DFT results

- β-Ga2O3, complex of a Mg dopant on a Ga site and a N dopant on an O site (Mg_Ga–N_O), charge: +3 e, spin: 1/2, sites: O (CN = 3, mean d(O–Ga) = 1.91 Å) and Ga (CN = 6, mean d(Ga–O) = 2.00 Å), approx. symmetry: C1: r2SCAN on HSE06 geometries spin population summed over all Ga atoms 0.03 electrons, spin population summed over all Mg atoms 0.01 electrons, spin population summed over all N atoms 0.62 electrons, spin population summed over all O atoms 0.34 electrons